Simulation summary

crystal; space group; system; functional; remark; result
wurtzite aluminum nitride; -; Y_Al-V_Al complex, charge -2, spin 1/2, about Cs symmetry, nucleus: N with 4 Al at 1.88 to 1.91 Å, 2.88 Å from the atom with the most spin, mean of 2 alike; HSE; -; "isotropic ¹⁴N hyperfine coupling a 3.61 MHz; axial ¹⁴N hyperfine coupling b (A∥ = a + 2b) 1.76 MHz; quadrupole coupling eQVzz/h of ¹⁴N -0.07 MHz; net spin on the atom (in its Voronoi cell) 0.029 electrons; net s spin on the atom (in its PAW sphere) 0.002 electrons; net p spin on the atom (in its PAW sphere) 0.021 electrons"
SiH4* dissociation into SiH3* and H* on Si-terminated CoSi2(111) with 5.4 preadsorbed Co atoms per nm²; -; supercell area of 1.12 nm²; optB88-vdW//rev-vdW-DF2; "the same calculation in rev-vdW-DF2 missed its lab check on clean surfaces' barriers; an adsorbed state may be short-lived; it may split as it lands; no saddle was found on the path"; energy of the proposed path's top above the adsorbed reactant 0.13 eV
a Ge vacancy near the interface of SiO2 on Ge(001); -; 0.8 Å into the Ge from interface 1, at a site bonded to 2 Ge + 2 O; TASK; "one site in one model; includes a wider rearrangement of the stack; the carrier is trapped on other atoms nearby; not converged with the cell's size; the same calculation in HSE06 missed its lab check"; effective correlation energy U (charge 0) 0.46 eV
amorphous phase of Nb2O5; -; reaction Nb-O + HF → Nb-F + H-O of one molecule with one Nb-O bond, for one 1.79 Å Nb–O bond chosen for its low-energy transition state, attacked Nb coordinated by 6 O, leaving O by 2 Nb, Nb–O–Nb angle 144°; PBE0-D3(BJ) on r2SCAN+rVV10 geometries; "the same calculation in r2SCAN+rVV10 missed its lab check on reaction energies; a learned potential made the glass; other bonds change too; the search is unsure in glasses with a metal; the molecule falls apart with no barrier; the attacked bond doesn't fully break"; reaction energy (from the free gas and the empty glass, negative if favourable) -0.73 eV
gas-phase oxygen transfer NbHCp2 + N2O → NbH(O)Cp2 + N2; -; -; transition-state theory with Eckart tunneling on ωB97M-V//ωB97X-D3(BJ); "this method missed its lab check on rates; needs a change of spin, so may be far slower; a far lower saddle may exist; overstated, as the saddle lies below the reactants"; "log10 of the reaction probability per collision (100 °C, singlet path, high-pressure limit) 0.0; log10 of the reaction probability per collision (200 °C, singlet path, high-pressure limit) -0.1; log10 of the reaction probability per collision (300 °C, singlet path, high-pressure limit) -0.6; log10 of the reaction probability per collision (400 °C, singlet path, high-pressure limit) -1.2"
lanthanum-substituted HfO2 in the polar oIII phase (Pca2_1, 12.5 cat.% dopant aggregated on neighboring cation sites, compensated by V_O on 3.12% of the O sublattice); -; homogeneous switching, Pca2_1 → Pbcm → Pca2_1 with O crossing the cation planes, stress-free Hf28La4O62 cell; r2SCAN+rVV10; the polar phase is strongly distorted; "volume per cation site (at the transition state) 34.09 Å³; calculated band gap (at the transition state) 3.72 eV"
adsorbate-free Al(111); -; "band of the Al-N stretch of N bonded to Al and two C (mixed with the symmetric N-C stretch of CH3 bonded to N; one mode per cell) at the reacting site after the step Hf(NMe2)4 → Hf(NMe2)3* + NMe2*, 1.1 nm² surface cell"; r2SCAN+rVV10; "not checked against measurements; the product may have lower forms"; infrared intensity (per cell, field normal to the surface) 2.6 km/mol
single Sb impurity in phosphosilicate glass at 1 P : 8 Si; -; in charge state 0, mean value across supercells; PBEsol on r2SCAN geometries; "not checked against measurements; the glass is a bond-switching model; a lower path may be missing"; barrier to migrate 10 Å from its lowest site 1.80 eV
HfSiO4 (hafnium orthosilicate); I41/amd; point defect Bi_Hf, charge 0, spin 1/2, about D2d symmetry, nucleus: Hf with 8 O at 2.10 to 2.29 Å, 3.65 Å from the atom with the most spin, mean of 4 alike; r2SCAN on HSE06 geometries; the isotropic part lacks core polarization; "isotropic ¹⁷⁷Hf hyperfine coupling a -4.38 MHz; axial ¹⁷⁷Hf hyperfine coupling b (A∥ = a + 2b) -0.15 MHz"
isolated slab with 6 metal-atom layers built from bulk ferroelectric Pca21 Hf0.5Zr0.5O2 in the (100) orientation; -; c the polar axis, planes alternately Hf and Zr, 1×2 in-plane supercell, bare, 2 Hf replaced by Lu and 1 missing O per 51 Å² cell, dopants in the middle layers; r2SCAN on r2SCAN+rVV10 geometries; "not checked against measurements; includes a rearrangement of a face; its sign can depend on which middle layer the dopants took"; change on doping in the vacuum-level step (face with the higher vacuum level before doping minus face with the lower vacuum level before doping) -0.38 eV
2H-MoS2; P63/mmc; O on S's site next to O on S's site, 2H polytype, at the measured lattice, charge 0, D3h symmetry, local vibrational mode: the 2nd highest of 4, shared by the defect's O and O; r²SCAN; -; "share of the mode's kinetic energy (on the other of the defect's two O) 0.33; share of the mode's kinetic energy (on one of the defect's two O) 0.33; share of the mode's kinetic energy (on a Mo 2.06 Å from the defect's O, the highest in share of 3 such) 0.07; share of the mode's kinetic energy (on a Mo 2.06 Å from the defect's O, the 2nd highest in share of 3 such) 0.07; share of the mode's kinetic energy (on a Mo 2.06 Å from the defect's O, the 3rd highest in share of 3 such) 0.07; angle of the motion from the c axis (for the other of the defect's two O) 0 degrees"
cassiterite (stannic oxide); -; point defect Si_O; G0W0 from r2SCAN + r2SCAN relaxation energies; "an unsure finite-size correction; a charge may not be stable; the host's gap may be too narrow; the carriers probably lie mostly on the host's atoms; not converged with the cell's size; not checked against measurements"; transition level above valence band (+5/+4) 1.09 eV
bare Ni(111) substrate; -; ordered monolayer of the carboxylic acid C13H23F3O2 (R-COOH → RCOO* + ½ H2, R = 12,12,12-trifluorododecyl), coverage 3.85 molecules nm⁻², 1 per surface cell; optB88-vdW on rev-vdW-DF2 geometries; "not checked against measurements; uncertain by about 0.2 μB"; change in the ferromagnetic slab's spin moment on coating 0.1 μB per molecule
originally adsorbate-free (111) facet of bixbyite Y2O3 after an uptake of 4.6 HBr per nm²; -; 1.94 nm² supercell; r2SCAN+rVV10; "a rebuilt layer, which a real surface needn't reach; from a provisional projection"; "mean H-O ICOHP (added H bonded to 1 O) -9.15 eV; mean H-O bond order ICOBI (added H bonded to 1 O) 0.77"
orthorhombic perovskite PZO; Pbam; point defect Re_Pb, Wyckoff position 4h, coordinated by 8 O at 2.73 Å on average; r²SCAN; the spin is unsure; "unpaired electrons (charge +5) 0.0; unpaired electrons (charge +4) 1; unpaired electrons (charge +3) 2; unpaired electrons (charge +2) 3; unpaired electrons (charge 0) 3; unpaired electrons (charge -1) 2"
fluorinated bixbyite In2O3(111), F areal density 3.4 × 10¹⁴ cm⁻²; -; ligand transfer F* + HI → I* + HF, which hands I to a top In atom (originally bonded to 3 O and 3 F), 1.78 nm² supercell; RPBE//r2SCAN+rVV10; "not checked against measurements; the reagent may bind far more strongly at the surface's O"; adsorption energy before reaction (negative if bound) 0.15 eV
Ga vacancy near the interface of coherently strained Al0.25Ga0.75N on GaN(0001); -; 3.5 Å into Al0.25Ga0.75N from interface 2, the N-polarity (000-1) surface of GaN adjoining Al0.25Ga0.75N, 4 N first neighbours; TASK; "one site in one model; shallow levels aren't counted"; "stable charge with the Fermi level at the VBM of GaN 0.00 e; stable charge with the Fermi level at the CBM of GaN -3 e"
gaseous As(NH2)(NHtBu)2; -; name: aminobis(tert-butylamino)arsine; binary-encounter-Bethe (BEB) theory on G0W0 levels//ωB97X-D3(BJ); this method missed its lab check; peak total electron-impact ionization cross section 35.9 Å²
sapphire (aluminum oxide); -; Y_Al-Zr_Al complex, charge 0, spin 1/2, about C3 symmetry, nucleus: Al with 6 O at 1.82 to 1.99 Å, 2.91 Å from the atom with the most spin, mean of 3 alike; HSE; the isotropic part lacks core polarization; "isotropic ²⁷Al hyperfine coupling a 5.30 MHz; axial ²⁷Al hyperfine coupling b (A∥ = a + 2b) 0.49 MHz"
intralayer B interstitial in free-standing monolayer InSe; -; -; HSE; "the same atoms are lower as another defect; such sites, shapes and spins missed their lab check"; "net spin moment (charge +2) 1 μB; distance from the B atom to its nearest neighbour, Se (charge +2) 1.98 Å; Bader charge of the B atom (charge +2) 0.26 e; net spin moment (charge +1) 0.0 μB; distance from the B atom to its nearest neighbour, Se (charge +1) 2.07 Å; Bader charge of the B atom (charge +1) 0.10 e"
fluorinated monoclinic HfO2(-111) with 18.3 F per nm², after 2.3 exchanges per nm² of O for 2 F; -; one impact of a neutral 25 eV Ar atom, incident along the surface normal, on a trajectory passing 1.32 Å from the F atom 1.0 Å above the top and 0.56 Å from the Hf atom 0.5 Å below the top, substrate at 0 K; r2SCAN molecular dynamics; one trajectory, not a mean; "greatest depth of the Ar (below the host's highest atom, negative above it) -0.91 Å; closest approach of the projectile to any F atom 1.81 Å; closest approach of the projectile to any Hf atom 1.78 Å"
α-quartz SiO2(0001) surface at a geminal hydroxyl coverage of 9.7 nm⁻²; -; "C atom (in a molecule with no bond to the surface; bonded to 3 H and C) of intact adsorbed acetic acid, surface coverage 0.70 nm⁻²"; r2SCAN+rVV10; -; "bond length C-H 1.09 Å; bond length C-C 1.49 Å; height above the adsorbate-free surface's top heavy atom 2.9 Å"
Ge(110), with one H on each top Ge atom; -; etch step H(g) → H (on the site's own Ge), with the surface's Ge-Ge parted (the first reaction of H• near the Ge-Ge chain bond of (*Ge)(*GeH)2GeH), 1.36 nm² cell; HSE06-D3(BJ)//r2SCAN+rVV10; not checked against measurements; reaction energy (from the separated reactants to the product) -0.91 eV
ordered AlSb0.125As0.875; F-43m; point defect Si_Sb, ordered structure, atoms exchanged with the bulk elements; HSE; not checked against measurements; "formation energy with Fermi level in mid gap 1.04 eV; most stable charge with Fermi level in mid gap -1 e; formation energy with Fermi level at valence band top (charge 0) 1.58 eV; formation energy with Fermi level at valence band top (charge -1) 1.87 eV"